Within r2SCAN, orthorhombic SrMn2Ge [Pmmn, #59] is found to have a formation energy from the elements of -0.09 eV/atom.

Y8MnFe4Sc3O24 [Cc] was studied in HSE06, where its formation energy from the elements equals -3.11 eV/atom.

orthorhombic BiTiO3 [Ima2, #46] was studied in r²SCAN+U+rVV10, where its formation energy from the elements equals -2.41 eV/atom.

Within r2SCAN, monoclinic Sc6Ge [C2/m, #12] is found to have a formation energy from the elements of -0.28 eV/atom.

hexagonal Ti11MnO4 [P6_3/mmc, #194] was studied in r2SCAN, where its formation energy from the elements equals -1.42 eV/atom.

monoclinic HfAgSn2 [C2, #5] was studied in r2SCAN, where its formation energy from the elements equals -0.16 eV/atom.

SrHf2H6 [P4/nmm] was studied in r2SCAN, where its formation energy from the elements equals -0.52 eV/atom.

Within r²SCAN+rVV10, Mg5CrAs4 [P-3m1] is found to have a formation energy from the elements of -0.65 eV/atom.